* La2YBiTe2 in Imm2, +1.2% uniaxial strain along [001]: HSE12 cell volume per atom 33 Å³/atom